DFT results

non-crystalline In–Ga–Zn oxide with [In]:[Ga]:[Zn] = 1:3:2, Ga atom (bonded to 4 O; 3.98 Å from the defect) at an O vacancy holding one H (charge +1; as H on metal; the missing O was bonded to 1 Ga and 3 Zn; nearest metals Ga at 1.7 Å, Zn at 2.1 Å, Zn at 2.1 Å, Zn at 2.3 Å and Ga at 3.0 Å)
functional: HSE06 on r2SCAN geometries
remark: such values missed their lab check; a learned potential made the glass
C_Q (e²qQ/h) of ⁷¹Ga: 6.8 MHz

a-InGaZnO4 (low density, 5.24 g/cc), Ga atom (bonded to 4 O; 3.24 Å from the defect) at an O vacancy holding two H (charge 0; as two H on metals; the missing O was bonded to 2 In and 1 Ga; nearest metals Ga at 1.8 Å, In at 2.3 Å, In at 2.4 Å, Ga at 3.2 Å and Ga at 3.4 Å)
functional: LAK on r2SCAN geometries
remark: such values missed their lab check; a learned potential made the glass
C_Q (e²qQ/h) of ⁷¹Ga: -15.9 MHz

a-Ga2O3, Ga atom (bonded to 5 O at 1.83 to 2.06 Å), defect-free, quenched sample 3
functional: HSE06 on r2SCAN geometries
remark: such values missed their lab check; a learned potential made the glass
C_Q (e²qQ/h) of ⁷¹Ga: -11.8 MHz

non-crystalline In–Ga–Zn oxide with [In]:[Ga]:[Zn] = 1:2:1, Ga atom (bonded to 5 O; 3.30 Å from the defect) at interstitial H (charge -1; as H on metal; nearest metals Zn at 1.6 Å, In at 2.2 Å, Ga at 2.2 Å, Ga at 3.3 Å and Zn at 3.6 Å)
functional: HSE06 on r2SCAN geometries
remark: such values missed their lab check; a learned potential made the glass; usually not the lowest form at this charge; includes a lasting rearrangement of the glass
C_Q (e²qQ/h) of ⁷¹Ga: -14.7 MHz

amorphous oxide of In and Ga in the atomic ratio 1:2, Ga atom (bonded to 4 O; to 5 O without the defect; 2.11 Å from the defect) at an O vacancy (charge +2; the missing O was bonded to 4 Ga; nearest metals Ga at 2.1 Å, Ga at 2.1 Å, Ga at 2.1 Å, Ga at 2.2 Å and Ga at 3.3 Å)
functional: r²SCAN
remark: such values missed their lab check; a learned potential made the glass
C_Q (e²qQ/h) of ⁷¹Ga: 18.1 MHz
EFG asymmetry parameter η: 0.73

non-crystalline In–Ga–Zn oxide with [In]:[Ga]:[Zn] = 4:1:1, Ga atom (neighbours O at 1.81, 1.82, 1.85 and 1.86 Å; nearest metal In at 3.02 Å; 2.65 Å from the defect) at interstitial H (charge +1; as a hydroxyl; nearest metals Zn at 2.5 Å, In at 2.6 Å, Ga at 2.6 Å, In at 2.7 Å and In at 3.0 Å)
functional: HSE06 on r2SCAN geometries
remark: such values missed their lab check; a learned potential made the glass
C_Q (e²qQ/h) of ⁷¹Ga: 18.1 MHz
EFG asymmetry parameter η: 0.74

non-crystalline In–Ga–Zn oxide with [In]:[Ga]:[Zn] = 4:2:3, Ga atom (bonded to 4 O; 3.93 Å from the defect) at an O vacancy holding one H (charge -1; as H on metal; the missing O was bonded to 3 In and 1 Zn; nearest metals In at 2.2 Å, In at 2.2 Å, Zn at 2.3 Å, In at 2.3 Å and Ga at 3.2 Å)
functional: r²SCAN
remark: such values missed their lab check; a learned potential made the glass; it may ionize in a larger cell; metals trap two of the electrons, and in HSE06 such forms are almost never as stable as charge +1
C_Q (e²qQ/h) of ⁷¹Ga: 16.5 MHz
EFG asymmetry parameter η: 0.86